According to r2SCAN+rVV10, the band of the O-H stretch of OH bonded to Hf (the 2nd highest in wavenumber of 3 such; one mode per cell) at the reacting site after the step O-Hf(C5H5)(OH)2* + H2O → O-Hf(OH)3* + CpH (earlier: HfCp(NMe2)3 binds at O-H and loses NMe2 as HNMe2, then H2O replaces the grafted group's NMe2 with OH, releasing HNMe2 (twice)) on hydroxylated (101) face of α-cristobalite SiO2 with 4.9 OH nm⁻² present as single silanols (computational cell 1.6 nm² in area) (remark: such values missed their lab check in r2SCAN+rVV10; the product may have lower forms) has a harmonic vibrational wavenumber ν̃ of 3868 cm^-1, a Morse-corrected vibrational frequency of 3683 cm^-1 and a harmonic frequency with H replaced by D of 2817 cm^-1.
According to r2SCAN+rVV10, the band of the symmetric Mo-F stretch of F bonded to three Mo (one mode per cell) at the reacting site before the step F* + BF2* → BF3 (earlier: BF3 dissociates at its bond to F) on bare (110)-oriented Mo (computational cell 1.1 nm² in area) (remark: such values missed their lab check in r2SCAN+rVV10) has a harmonic vibrational wavenumber ν̃ of 413 cm^-1.
At the r2SCAN+rVV10 level, the band of the antisymmetric N-H stretch of NH2 bonded to Hf (the higher in wavenumber of 2 such; one mode per cell) at the reacting site after the step N-HfCl2(NH2)* + NH3 → N-HfCl(NH2)2* + HCl (earlier: HfCl4 binds at N-H and loses Cl as HCl, then NH3 replaces the grafted group's Cl with NH2, releasing HCl) on β-Si3N4(0001) (NH2: 6.0 nm⁻², NH: 6.0 nm⁻²) (computational cell 1.5 nm² in area) (remark: such values missed their lab check in r2SCAN+rVV10; the product may have lower forms) shows a harmonic vibrational wavenumber ν̃ of 3583 cm^-1, a Morse-corrected vibrational frequency of 3423 cm^-1 and a harmonic frequency with H replaced by D of 2639 cm^-1.
At the r2SCAN+rVV10 level, the band of the N-H stretch of NH bonded to two Hf and Mo (one mode per cell) at the reacting site after the step N-H* + MoO2Cl2 → N-MoO2Cl* + HCl on aminated monoclinic HfO2(001) covered with bridging NH2 (3.8 per nm²) and bridging OH (3.8 per nm²) (computational cell 1.1 nm² in area) (remark: such values missed their lab check in r2SCAN+rVV10; the product may have lower forms) shows a harmonic vibrational wavenumber ν̃ of 3478 cm^-1, a Morse-corrected vibrational frequency of 3319 cm^-1 and a harmonic frequency with H replaced by D of 2542 cm^-1.
According to HSE06 at r2SCAN's lattice, a H_i-V_Be pair in wurtzite BeO (space group P6_3mc) (charge -1, Cs symmetry, local vibrational mode: the 3rd highest of 3, a bend or wag of H across its bond to O) (remark: its lab check passed, but had no case like this; may lie within the host's longitudinal optical band) has an ω_harm of 1115 cm^-1.
At the PBEsol level, the band of the Si-O stretch of O bonded to Hf and Si (mixed with the Si-O stretch of OH bonded to Si; one mode per cell) at the reacting site after the step O-H* + HfCl4 → O-HfCl3* + HCl on fully OH-covered Si-face 4H-SiC(0001) surface (one OH on each surface Si) (computational cell 1.0 nm² in area) (remark: an idealized termination; the product may have lower forms) shows a harmonic vibrational wavenumber ν̃ of 966 cm^-1.
According to PBEsol, the band of the Si-Cl stretch of Cl bonded to Si (one mode per cell) at the reacting site after the step GeCl4(g) → GeCl3* + Cl* (at two bonded surface atoms (bare Si and bare Si)) on otherwise H-terminated Si(110) (computational cell 1.3 nm² in area) (remark: the product may have lower forms) has a harmonic vibrational wavenumber ν̃ of 513 cm^-1.
According to PBEsol, the band of the C-H stretch of CH bonded to two C and Ru (5 modes per cell) at the reacting site after the step RuCp2 → Ru(C5H5)* + C5H5* on bare Rh(111) (1.0 nm² cell) (remark: such values missed their lab check in r2SCAN+rVV10; the product may have lower forms) has an intensity-weighted centroid of the harmonic frequencies of 3166 cm^-1.
According to HSE06 at r2SCAN's lattice, Se on As's site next to interstitial H in zinc-blende GaAs (space group F-43m) (charge 0, C3v symmetry, local vibrational mode: the highest of 2, mainly a stretch of Ga-H) has a harmonic frequency calculated in the 64-atom host supercell with one k-point of 1689 cm^-1.
According to r2SCAN+rVV10, the band of the antisymmetric Ga-N stretch of N bonded to three Ga and Mo (the 3rd highest in wavenumber of 3 such; one mode per cell) at the reacting site after the step MoO2Cl2 → MoO2Cl* + Cl* on bare GaN(10-10) (computational cell 1.0 nm² in area) (remark: the product may have lower forms) has a harmonic vibrational wavenumber ν̃ of 497 cm^-1.
According to PBEsol, the band of the rock of CH3 bonded to C (the 3rd highest in wavenumber of 4 such; 2 modes per cell) at the reacting site after the step ZnEt2 → ZnEt* + Et* on bare (0001)-oriented Ru (computational cell 1.0 nm² in area) (remark: such values missed their lab check in r2SCAN+rVV10; the product may have lower forms) has an intensity-weighted centroid of the harmonic frequencies of 976 cm^-1.
According to r2SCAN+rVV10, the band of the Ge-O stretch of OH bonded to Ge (4 modes per cell) at the reacting site before the step O-H* + HfCl4 → O-HfCl3* + HCl on dimerized Ge(100)-(2×1) slab with one Ge–OH and one Ge–H bond per dimer (all Ge–OH on the same side of the row) (computational cell 1.3 nm² in area) has an intensity-weighted centroid of the harmonic frequencies of 659 cm^-1 and a harmonic frequency with H replaced by D of 645 cm^-1.
At the PBEsol level, the band of the antisymmetric deformation of CH3 bonded to Ir (mixed with the antisymmetric deformation of CH3 bonded to Ga; 2 modes per cell) at the reacting site after the step GaMe3 → GaMe2* + Me* on bare Ir(111) (1.0 nm² cell) (remark: such values missed their lab check in r2SCAN+rVV10; the product may have lower forms) shows an intensity-weighted centroid of the harmonic frequencies of 1361 cm^-1.
According to RPBE at r2SCAN's lattice, a H_i-Sr_La pair in hexagonal La2O3 (space group P-3m1) (charge 0, C1 symmetry, local vibrational mode: the 3rd highest of 3, a bend or wag of H across its bond to O) (remark: may lie within the host's longitudinal optical band) has an ω_harm of 583 cm^-1.
According to rev-vdW-DF2, the band of the O-H stretch of weakly hydrogen-bonded OH bonded to two Al (the higher in wavenumber of 2 such; one mode per cell) at the reacting site before the step O-SiMe3* + Al2Me6 → O-Al2Me5* + SiMe4 (earlier: SiMe3(NMe2) binds at O-H and loses NMe2 as HNMe2) on hydroxylated α-Al2O3(0001) (15.3 bridging OH/nm²) (computational cell 1.4 nm² in area) (remark: such values missed their lab check in r2SCAN+rVV10) has a harmonic vibrational wavenumber ν̃ of 3753 cm^-1.
According to r2SCAN+rVV10, a gain peak (mostly the umbrella of CH3 bonded to Si) in the infrared difference spectrum (after less before, reacting groups only, field normal to the surface, 20 cm-1 line width) of the step O-H* + O-SiMe2(NMe2)* → (O)2SiMe2* + HNMe2 (earlier: SiMe2(NMe2)2 binds at O-H and loses NMe2 as HNMe2) on amorphous InGaZnO4 slab bearing 6.9 OH per square nanometer of surface (computational cell 1.2 nm² in area) (remark: such values missed their lab check in r2SCAN+rVV10; one small patch, and a learned potential made the glass; the product may have lower forms) has a harmonic vibrational wavenumber ν̃ of 1243 cm^-1.
According to rev-vdW-DF2, the band of the less bonded S-H stretch of hydrogen-bonded SH2 bonded to Zn (the higher in wavenumber of 2 such; one mode per cell) at the reacting site after the step S-H* + SiMe3(NMe2) → S-SiMe3* + HNMe2 on zinc-blende ZnS(110), with one H2S for each top Zn, a third of them split into SH and H (1.2 nm² cell) (remark: the product may have lower forms) has a harmonic vibrational wavenumber ν̃ of 2378 cm^-1.